First-principles data

With optB88-vdW//rev-vdW-DF2, we obtain for the H adatom on CH3-precovered, Si-terminated CoSi2(111) (5.4 CH3 per nm²) (surface cell area 1.12 nm²) (remark: the same calculation in rev-vdW-DF2 missed its lab check on clean surfaces; the surface itself rearranges) a formation energy relative to H2(g) of -0.52 eV and a ΔΔE_ads vs. clean surface (positive = weaker binding) of -0.21 eV.
With r²SCAN, we obtain for the hydrogen interstitial (H_i) in the vicinity of the bixbyite In2O3(001)–amorphous Al2O3 interface (1.2 Å into the amorphous Al2O3 from interface 1, bonded to 1 O at charge +1, bonded to 2 In at charge -1, Fermi level at the VBM of bixbyite In2O3, against H2 molecules) (remark: one site in one model; its depth differs with its charge; not checked against measurements) a ΔHf (q = -1) of 3.32 eV.
Calculations on an N vacancy near the interface of Si3N4 on the polar faces of Al0.25Ga0.75N (5.5 Å into the amorphous Si3N4 from interface 1, the metal face, (0001), of Al0.25Ga0.75N against Si3N4, at a site bonded to 3 Si, Fermi level at the VBM of Al0.25Ga0.75N, against N2 molecules) with HSE (remark: one site in one model; the defect moves or rebonds away from this site; not checked against measurements) yield a ΔHf (q = +1) of -0.43 eV, a ΔHf (q = 0) of 2.78 eV and a ΔHf (q = -1) of 4.68 eV.
Calculations on interstitial O near the interface of SiO2 on Si(110) (0.5 Å into the Si from interface 2, bonded to 2 Si at charge 0, Fermi level at the VBM of Si, against O2 molecules) with HISS (remark: one site in one model; not checked against measurements) yield a ΔHf (q = 0) of -3.46 eV.
Calculations on SiH3SiHSiH3 adsorbate on delta-Ni2Si(100) indexed with b < a < c, Ni termination, precovered with Cl at 5.7 nm⁻² (surface cell area 1.05 nm²) with r2SCAN+rVV10//rev-vdW-DF2 (remark: the same calculation in rev-vdW-DF2 missed its lab check on clean surfaces) yield a formation energy w.r.t. SiH4(g) + H2(g) of -1.84 eV.
Calculations on HfO2/Ge(001) interface with a nearby oxygen vacancy (3.5 Å into the amorphous HfO2 from interface 2, the lower (001) face of Ge against HfO2, at a site bonded to 3 Hf, Fermi level at the VBM of Ge, against O2 molecules) with HISS (remark: one site in one model; the defect moves or rebonds away from this site; not checked against measurements) yield a ΔHf (q = 0) of 3.56 eV.
With optB88-vdW//rev-vdW-DF2, we obtain for CH3C adsorbed on Ir(100) (remark: the same calculation in rev-vdW-DF2 missed its lab check) a formation energy w.r.t. CH4(g) + H2(g) of 0.69 eV.
Calculations on substitutional nitrogen (N_O) near the interface in an amorphous HfO2-on-InGaZn4O7 stack, both layers amorphous (4.0 Å into the amorphous InGaZn4O7 from interface 2, at a site bonded to 1 Ga + 2 Zn, Fermi level at the VBM of amorphous InGaZn4O7, against N2 molecules and O2 molecules) with HISS (remark: one site in one model; not converged with the cell's size; not checked against measurements) yield a ΔHf (q = +2) of -0.39 eV and a ΔHf (q = -1) of 7.32 eV.
With r2SCAN+rVV10//rev-vdW-DF2, we obtain for SiH2Cl adsorbed on Ru/Si-terminated CsCl-type RuSi(110) precovered with 6.2 CO per nm² (0.97 nm² cell) (remark: the same calculation in rev-vdW-DF2 missed its lab check on clean surfaces) a formation energy w.r.t. SiH4(g) + HCl(g) + H2(g) of -2.17 eV and a ΔΔE_ads vs. clean surface (positive = weaker binding) of 0.21 eV.
With r²SCAN, we obtain for Al2O3/Ge(001) interface with a nearby oxygen vacancy (6.0 Å into the amorphous Al2O3 from interface 2, the lower (001) face of Ge against Al2O3, at a site bonded to 3 Al, Fermi level at the VBM of Ge, against O2 molecules) (remark: one site in one model; includes a wider rearrangement of the stack; not converged with the cell's size; a lower structure may be missing; not checked against measurements) a ΔHf (q = +2) of 4.79 eV.
With HSE, we obtain for O vacancy in the vicinity of the a-HfO2/a-La2O3 interface (at a depth of 1.3 Å in amorphous HfO2 from interface 1, with 3 Hf and 1 La nearest neighbors, EF = E_VBM of a-La2O3, relative to molecular O2) (remark: one site in one model; a nearby site is lower; a lower state of another sort isn't counted; includes a wider rearrangement of the stack; not checked against measurements) a ΔHf (q = +1) of 3.01 eV.
With rev-vdW-DF2, we obtain for HCOO adsorbed on Rh(211) precovered with 1.7 (EtCp) per nm² (1.78 nm² cell) (remark: this method missed its lab check on clean surfaces) a formation energy w.r.t. H2O(g) + CH4(g) + H2(g) of 0.57 eV.
With r²SCAN, we obtain for interstitial C near the interface of Al2O3 on 4H-SiC(0001) (4.0 Å into the amorphous Al2O3 from interface 2, the C face, (000-1), of 4H-SiC against Al2O3, bonded to 1 Al + 2 O at charge +2, bonded to 5 Al at charge -4, Fermi level at the VBM of 4H-SiC, against graphite) (remark: one site in one model; includes a wider rearrangement of the stack; its depth differs with its charge; not checked against measurements) a ΔHf (q = -3) of 8.90 eV.
With optB88-vdW//rev-vdW-DF2, we obtain for SiH(ads) on Ti5Si3(0001) with Si/Ti termination (remark: the same calculation in rev-vdW-DF2 missed its lab check; the program warned about an electronic state) a formation energy w.r.t. SiH4(g) + H2(g) of -0.80 eV.
With r²SCAN, we obtain for As_Ga near the Al2O3/As-terminated In0.5Ga0.5As(001) interface (5.4 Å into the In0.5Ga0.5As from interface 2, the lower As-terminated (001) face of In0.5Ga0.5As against Al2O3, at a site bonded to 4 As, Fermi level at the VBM of In0.5Ga0.5As, against grey As and α-Ga) (remark: one site in one model; not converged with the cell's size; not checked against measurements) a ΔHf (q = -2) of 3.32 eV.
Calculations on CH3CCH3 adspecies on the Al termination of Ni2Al3(10-11) with r2SCAN+rVV10//rev-vdW-DF2 (remark: the same calculation in rev-vdW-DF2 missed its lab check) yield a formation energy w.r.t. CH4(g) + H2(g) of 1.90 eV.
Calculations on interstitial O in amorphous In2O3 (at a site where it rests at charge 0 as a peroxide ion, with O bonded to In at 2.17 Å, In at 2.46 Å, In at 2.46 Å, and O bonded to In at 2.12 Å, In at 2.22 Å, Fermi level at the conduction band minimum, against ½O2) with HISS (remark: a learned potential made the glass; not checked against measurements, and a related check on crystals missed; a single hole may be bound too weakly; one site in one model; may include the glass's own relaxation) yield a charged-state formation energy (q = -1) of -0.10 eV.
Calculations on an interstitial N2 molecule in amorphous InGaZnO4 (cooled at 3 K/ps) (at a site beside a void where it rests at charge 0 as an N2 molecule, with N bonded to no metal, and N bonded to no metal, Fermi level at the conduction band minimum, against N2 gas) with r²SCAN (remark: a learned potential made the glass; not checked against measurements; without dispersion; one site in one model; includes a lasting rearrangement of the glass) yield a charged-state formation energy (q = 0) of 1.10 eV.
With r²SCAN, we obtain for interstitial Si near the interface of HfO2/SiO2 on Si(001) (2.2 Å into the amorphous SiO2 from interface 2, the first interface of SiO2 with HfO2, bonded to 4 O at charge +2, bonded to 2 O at charge 0, Fermi level at the VBM of Si, against Si) (remark: one site in one model; includes a wider rearrangement of the stack; the defect moves or rebonds away from this site; not converged with the cell's size; its depth differs with its charge; not checked against measurements) a ΔHf (q = +2) of 1.16 eV.
With rev-vdW-DF2, we obtain for HCO adsorbed on Mo(110) precovered with 1.8 CH2CHCHCH2 per nm² (1.12 nm² cell) (remark: this method missed its lab check on clean surfaces; the layer has a lower arrangement that the search missed) a formation energy w.r.t. CH4(g) + H2O(g) + H2(g) of 0.15 eV and a ΔΔE_ads vs. clean surface (positive = weaker binding) of -0.04 eV.
With optB88-vdW//rev-vdW-DF2, we obtain for SiH3SiH2 adsorbed on Si-terminated tetragonal MoSi2(112) precovered with 5.6 I per nm² (1.24 nm² cell) (remark: the same calculation in rev-vdW-DF2 missed its lab check on clean surfaces; the surface itself rearranges; the layer rearranges into a higher form than its reference, and a lower one may exist; the search may have missed a lower arrangement of the layer) a formation energy w.r.t. SiH4(g) + H2(g) of -0.06 eV and a ΔΔE_ads vs. clean surface (positive = weaker binding) of 0.87 eV.
With DD-PBE0, we obtain for F on O's site in amorphous Ga-Zn oxide (Ga:Zn = 2:1) (at an O site originally bonded to Ga at 1.89 Å, Ga at 1.93 Å, Ga at 1.96 Å, Fermi level at the conduction band minimum, against ½F2 and ½O2) (remark: a learned potential made the glass; not checked against measurements; one site in one model; includes a lasting rearrangement of the glass) a charged-state formation energy (q = +1) of -0.01 eV.
With r²SCAN, we obtain for Cl interstitial in 1:2:1 (In:Ga:Zn) amorphous In-Ga-Zn oxide (relative to ½Cl2 with EF at the conduction band minimum, for a site whose q = -1 configuration is chloride, Cl bridging Ga at 2.39 Å and Zn at 2.43 Å) (remark: a learned potential made the glass; not checked against measurements; one site in one model; includes a lasting rearrangement of the glass) a charged-state formation energy (q = -1) of -0.75 eV.
With r²SCAN, we obtain for V_P near the interface of pseudomorphic In0.5Ga0.5As on InP(001) (5.2 Å into the InP from interface 1, at a site bonded to 4 In, Fermi level at the VBM of In0.5Ga0.5As, against black P) (remark: one site in one model; not checked against measurements) a ΔHf (q = +3) of 3.53 eV, a ΔHf (q = +2) of 3.22 eV, a ΔHf (q = +1) of 2.56 eV, a ΔHf (q = 0) of 2.97 eV and a ΔHf (q = -1) of 3.24 eV.